Crystal  Space group  Theory  Result
C32H26N2  P-1  r2SCAN+rVV10  mean Bader basin volume (C) 11.0 Å³; mean Bader basin volume (H) 6.6 Å³; mean Bader basin volume (N) 13.9 Å³
HfVCAs  P63mc  r²SCAN  mean Bader basin volume (Hf) 12.2 Å³; mean Bader basin volume (V) 9.1 Å³; mean Bader basin volume (C) 12.9 Å³; mean Bader basin volume (As) 20.6 Å³
EuBS3O12  C2/c  r²SCAN  mean Bader basin volume (Eu) 15.0 Å³; mean Bader basin volume (B) 1.1 Å³; mean Bader basin volume (S) 3.4 Å³; mean Bader basin volume (O) 15.1 Å³
TiB  Pnma  r²SCAN  mean Bader basin volume (Ti) 9.7 Å³; mean Bader basin volume (B) 11.5 Å³
Sc5Pd2Pt  I4/mcm  r²SCAN  mean Bader basin volume (Sc) 12.9 Å³; mean Bader basin volume (Pd) 28.1 Å³; mean Bader basin volume (Pt) 39.4 Å³
Cs2Cu2TiSe4  P42/mcm  r2SCAN+rVV10  mean Bader basin volume (Cs) 34.7 Å³; mean Bader basin volume (Cu) 15.3 Å³; mean Bader basin volume (Ti) 10.5 Å³; mean Bader basin volume (Se) 32.8 Å³
MgAgGa2  P4/mmm  r²SCAN  mean Bader basin volume (Mg) 6.0 Å³; mean Bader basin volume (Ag) 22.4 Å³; mean Bader basin volume (Ga) 20.7 Å³
double perovskite Mn2FeReO6  -  r2SCAN+U  mean Bader basin volume (Mn) 9.9 Å³; mean Bader basin volume (Fe) 9.1 Å³; mean Bader basin volume (Re) 9.4 Å³; mean Bader basin volume (O) 11.6 Å³
YAu2Ga2  I4/mmm  r²SCAN  mean Bader basin volume (Y) 16.0 Å³; mean Bader basin volume (Au) 25.7 Å³; mean Bader basin volume (Ga) 15.5 Å³
CuTaS2  P63mc  r²SCAN  mean Bader basin volume (Cu) 12.9 Å³; mean Bader basin volume (Ta) 13.6 Å³; mean Bader basin volume (S) 19.1 Å³
C2H12FN6O3P  Cm  r2SCAN+rVV10  mean Bader basin volume (C) 4.5 Å³; mean Bader basin volume (H) 2.7 Å³; mean Bader basin volume (P) 2.9 Å³; mean Bader basin volume (O) 16.9 Å³; mean Bader basin volume (N) 17.3 Å³; mean Bader basin volume (F) 17.9 Å³
KMnInCl4  P21/m  r2SCAN+U+rVV10  mean Bader basin volume (K) 21.2 Å³; mean Bader basin volume (Mn) 13.5 Å³; mean Bader basin volume (In) 30.5 Å³; mean Bader basin volume (Cl) 34.0 Å³
Ca3MgGa  Cmcm  r²SCAN  mean Bader basin volume (Ca) 19.0 Å³; mean Bader basin volume (Mg) 42.8 Å³; mean Bader basin volume (Ga) 50.6 Å³
Pt2AuAl4  C2/m  r²SCAN  mean Bader basin volume (Pt) 32.3 Å³; mean Bader basin volume (Au) 28.0 Å³; mean Bader basin volume (Al) 6.9 Å³
Ag2Au6Sn  C2/m  r²SCAN  mean Bader basin volume (Ag) 15.8 Å³; mean Bader basin volume (Au) 19.0 Å³; mean Bader basin volume (Sn) 17.6 Å³
KAcSe4  P4/nbm  r2SCAN+rVV10  mean Bader basin volume (K) 21.7 Å³; mean Bader basin volume (Ac) 24.7 Å³; mean Bader basin volume (Se) 33.2 Å³